Simulation summary

According to LAK on r2SCAN geometries, an O atom (bonded to 1 In, 1 Ga and 2 Zn; 3.70 Å from the defect) at interstitial H (charge -1; as a hydroxyl; nearest metals Zn at 2.4 Å, In at 2.7 Å, In at 2.8 Å, Ga at 2.9 Å and In at 3.1 Å) in amorphous oxide with a metal composition of In:Ga:Zn = 2:2:1 (remark: such values missed their lab check; a learned potential made the glass; metals trap two of the electrons, and in HSE06 such forms are almost never as stable as charge +1) has a ¹⁷O quadrupolar coupling constant C_Q of 3.59 MHz. According to transition-state theory on ωB97M-V//r2SCAN+rVV10, the reaction O-H* + Ru(tmm)(CO)3 → O-Ru(CO)3(tmm·H)* (Ru(tmm)(CO)3 = tricarbonyl(trimethylenemethane)ruthenium) at a full inhibitor layer of bis(dimethylamino)dimethylsilane (bound by SiMe2(NMe2)2 + H* → SiC4H12N* + C2H7N; 2.3 per nm²), less one molecule per cell, on hydroxylated monoclinic ZrO2(-111) with 4.5 bridging OH nm⁻² (10 Pa gas pressure, 1.33 nm² cell) (remark: not checked against measurements; with estimated vibrations) has a common logarithm of the forward reaction rate coefficient (per second, from the adsorbed state) at 250 °C of -3.2. At the r2SCAN on PBEsol geometries level, F on an interstitial site at the 90° (edge) 1/2⟨110⟩ dislocation in Cu (space group Fm-3m) (b = 1/2⟨110⟩, ξ ∥ ⟨112⟩, (111) glide plane, defect repeated periodically every 8.7 Å along the line) (remark: this method missed its lab check) shows a dislocation binding energy Eb (Eb > 0 means attraction) of 1.13 eV. At the harmonic transition-state theory on RPBE//rev-vdW-DF2 level, CHCCCH2CHCO* → CHCH2CCCH* + CO* on Rh(211) shows a log10(kf/s⁻¹) at 200 °C of 9.6, a log10(kf/s⁻¹) at 300 °C of 10.3, a log10(kf/s⁻¹) at 400 °C of 10.7 and a log10 of the reverse rate constant in s⁻¹ at 300 °C, per site at unit coverages of 5.0. According to hybrid DFT (HSE06), nitrogen substituting for oxygen in monoclinic HfO2 (O site surrounded by 3 Hf atoms averaging 2.08 Å away, m_tot(q = +2) = 1 μB, m_tot(q = +1) = 0 μB, q = +2 not in its ground-state configuration) (remark: one charge is never the lowest (negative U); such values missed their lab check) has a Franck–Condon shift dFC in charge state +2, from the geometry of charge state +1 of 1.32 eV, a Huang–Rhys S of the final charge state +2 after a vertical transition at the geometry of charge state +1 of 32, a ħΩ (charge +2, +2/+1 configuration coordinate) of 36 meV, a Franck–Condon shift dFC in charge state +1, from the geometry of charge state +2 of 1.37 eV, a Huang–Rhys S of the final charge state +1 after a vertical transition at the geometry of charge state +2 of 33 and a ħΩ (charge +1, +2/+1 configuration coordinate) of 36 meV. At the PBE0-D3(BJ)//ωB97X-D3(BJ) level, the gas-phase dissociative electron attachment e⁻ + HfCpCl3 → HfCpCl2⁻ + Cl (remark: not checked against measurements; a ground state's spin is unsure) shows a thermochemical threshold at 0 K of 4.32 eV. At the DFT (r2SCAN) level, a Zn atom (bonded to 4 O and 1 H; to 5 O without the defect; 2.08 Å from the defect) at an O vacancy holding one H (charge -1; as H on metal; the missing O was bonded to 2 In, 1 Ga and 1 Zn; nearest metals Zn at 2.1 Å, Ga at 2.2 Å, In at 2.6 Å, Ga at 3.2 Å and In at 3.2 Å) in a-InGaZnO4 (low density, 4.75 g/cc) (remark: such values missed their lab check; a learned potential made the glass; it may ionize in a larger cell; metals trap two of the electrons, and in HSE06 such forms are almost never as stable as charge +1; includes a lasting rearrangement of the glass) shows a ⁶⁷Zn NQCC (C_Q) of 17.4 MHz and an asymmetry parameter η of the electric field gradient tensor of 0.66. At the r2SCAN+rVV10 level, oxygen vacancy near the a-Al2O3/a-In3GaZn2O8 interface (1.7 Å into the amorphous In3GaZn2O8 from interface 2, total charge 0, reaction: the O vacancy + H2 → 2 H on its cations) (remark: one path at one site in one model; an end point may not be fully relaxed; not checked against measurements) shows an activation energy of the forward reaction of 1.14 eV, an Ea,rev of 1.13 eV and an energy of reaction (final minus initial state) of 0.00 eV. At the hybrid DFT (HSE06) level, an oxygen divacancy (V(O)–V(O)) in sinoite (Si2N2O) (charge +1, spin 1/2, about Cs symmetry, nucleus: Si with 3 N at 1.69 to 1.70 Å, with the most spin, mean of 2 alike) (remark: this charge is never the stable one; the isotropic part lacks core polarization) shows a Si-29 contact hyperfine constant of -153 MHz and an anisotropic ²⁹Si hyperfine constant b (A∥ = a + 2b) of -21.9 MHz. According to DFT (r2SCAN), the hydrogen–silicon complex (H(i)–Si(In)) in bixbyite In2O3 (space group Ia-3) (q = +2, 6-fold coordinated In site, host In–O bond lengths 2.13–2.23 Å) has a Bader atomic charge at a single In site (distance to defect centre: 4.5 Å) of 1.93 e and a Bader atomic charge at a single In site (distance to defect centre: 4.6 Å) of 1.91 e. According to DFT (r2SCAN), a Zn atom (bonded to 4 O; 3.10 Å from the defect) at an O vacancy holding one H (charge -1; as H on metal; the missing O was bonded to 1 In, 1 Ga and 1 Zn; nearest metals Ga at 1.7 Å, In at 2.1 Å, Zn at 2.5 Å, Ga at 2.9 Å and Ga at 3.1 Å) in amorphous oxide with a metal composition of In:Ga:Zn = 1:2:1 (remark: such values missed their lab check; a learned potential made the glass; it may ionize in a larger cell; metals trap two of the electrons, and in HSE06 such forms are almost never as stable as charge +1; the sign means little, as η is near 1) has a ⁶⁷Zn NQCC (C_Q) of -18.7 MHz and an asymmetry parameter η of the electric field gradient tensor of 0.93. According to CCSD(T)//ωB97X-D3(BJ), the gas-phase dissociative electron attachment e⁻ + CoMe → Co + CH3⁻ (remark: not checked against measurements; spin-contaminated) has a thermochemical threshold at 0 K of 2.50 eV. According to RPBE//rev-vdW-DF2, the decomposition reaction SiH4(g) → Si(s) + 2H2(g) (remark: not checked against measurements) has an electronic energy change of the reaction, ΔE of 0.00 eV, a Gibbs free energy change at 200 °C for gaseous reactants and products each at 1 bar of -0.51 eV, a Gibbs free energy change at 300 °C for gaseous reactants and products each at 1 bar of -0.60 eV and a Gibbs free energy change at 400 °C for gaseous reactants and products each at 1 bar of -0.70 eV. At the rev-vdW-DF2 level, the reaction Ir(EtCp)(cod)* → Ir(cyclo[C(CHCH3)CHCHCHCH])(cod)* + H* on Ir(111) precovered with 3.7 NH per nm² (1.61 nm² cell, cod: 1,5-cyclooctadiene) (remark: this method missed its lab check on clean surfaces' barriers; the search may have missed a lower arrangement of the layer) shows a barrier height from the adsorbed reactant to the transition state of 1.00 eV. According to r2SCAN with half a core hole, an O atom (of a hydroxyl; neighbours In at 2.22 Å (which has 6 O), In at 2.26 Å (6 O), In at 2.60 Å (7 O); H at 0.975 Å; 0.97 Å from the defect) at interstitial H (charge +1; as a hydroxyl; nearest metals In at 2.6 Å, In at 2.7 Å, In at 2.8 Å, Ga at 2.9 Å and In at 3.5 Å) in amorphous In-Ga oxide (In:Ga = 3:1) (1 eV broadening, energy scale calibrated to ZnO's measured peak) (remark: not checked against measurements; a learned potential made the glass) has an O K-edge absorption cross section at the 1st of 2 peaks of 0.93 Mb and an O K-edge absorption cross section at the 2nd of 2 peaks of 1.33 Mb. According to r2SCAN+rVV10, cobalt interstitial embedded in the layer of an unsupported 1T-PtSe2 monolayer (remark: the same atoms are lower as another defect; such values missed their lab check) has a (+1/0) CTL above the VBM of 0.02 eV, a (+1/0) CTL below the CBM of 1.55 eV and an ε(+1/0) vs. vacuum of -5.93 eV. At the ωB97X-D3(BJ) level, the gas-phase protonolysis TS for NbI5 + N2H4 → Nb(NH2NH)I4 + HI (singlet pathway, elementary step 1 of 2) shows an imaginary frequency magnitude of 50 1/cm, an I···H separation in the additional bonding contact between the reactants of 2.39 Å, a Mayer bond order for the additional inter-reactant I-H bond of 0.22 and a Hirshfeld fragment charge (first reactant) of -0.32 e. According to r2SCAN+rVV10//rev-vdW-DF2, Br atom transfer from adsorbed SiBr3 to the Si-terminated NbSi2(10-12) surface, leaving SiBr2* (remark: the same calculation in rev-vdW-DF2 missed its lab check; no saddle was found on the path) has an E_max(proposed path) − E(adsorbed reactant) of 0.11 eV. According to r2SCAN+SOC + Boltzmann transport with a constant mean free path, CaHg3 (space group P6_3/mmc) (DFT-r2SCAN optimised crystal structure) (remark: the same calculation in r2SCAN missed its lab check) has a 295 K Hall concentration (unsigned, from the mean Hall coefficient) of 2.85 ×10²² cm⁻³ and a μ_Hall/ℓ (T = 295 K, MFP ℓ in nm) of 1.43 cm²/Vs. According to optB88-vdW//rev-vdW-DF2, PH3(a) → PH2(a) + H(a) on CoAl(110)-Al/Co (remark: the same calculation in rev-vdW-DF2 missed its lab check; the saddle is mainly another motion than the bond's breaking) has a barrier height from the adsorbed reactant to the transition state of 0.10 eV and an Ea,app (from the gas-phase reactant) of -1.52 eV. At the r2SCAN with HSE06 band edges level, chlorine substituting for carbon in B4C (space group Cm) (2a site, 4-fold coordinated by B, average neighbour distance 1.56 Å, at the chemical potentials giving the lowest formation energy, μ_Cl = -1.49 eV and μ_C = -0.55 eV referenced to the elements) (remark: not converged with the cell's size; an unsure finite-size correction; not checked against measurements) shows a defect formation energy of the +3 charge state for EF at the valence band edge of 3.76 eV. At the r2SCAN+rVV10 level, an inhibitor layer of butylphosphonic acid (bound by BuPO3H2 + OH* → PC4H10O3* + H2O) on a-TiO2 with an OH site density of 4.1 sites/nm² (surface cell area 1.46 nm², 0.7 molecules nm⁻²) (remark: one patch of a glass that a learned potential made) shows a van der Waals footprint of the molecules as a fraction of the surface area of 0.28, a maximum gap diameter, d_max of 7.9 Å and an average layer height above the surface, taken at the molecules' uppermost atoms of 3.7 Å. According to HSE06 on r2SCAN+rVV10 geometries, a vacuum-separated Hf0.5Zr0.5O2 (011) slab containing 8 cation planes and constructed from the non-centrosymmetric orthorhombic structure (space group Pca2_1) (polar axis c, Hf and Zr in alternate planes, in-plane lattice relaxed, with areas as cut, with 1 × (OH⁻ added on the positive face and H⁺ added on the negative face) per 37 Å² cell) (remark: this method missed its lab check; sensitive to the arrangement of H; the k-mesh can miss a band edge) has a bulk-referenced ionization potential of the positively polarized surface of 8.13 eV and a bulk-referenced IP on the negative side of the polarization of 6.97 eV. At the PBE0-D3(BJ)//ωB97X-D3(BJ) level, the gas-phase dissociative electron attachment e⁻ + Hf(OMe)4(PH3) → Hf(OMe)4⁻ + PH3 (remark: not checked against measurements) shows a thermochemical threshold at 0 K of 0.82 eV.